Simulation summary

Formula	Symmetry	Case	Theory	Work function Φ [eV]
Ti4GaC2Se(11-20) surface	P-6m2	6.3 Å thick	HSE06 hybrid DFT	3.6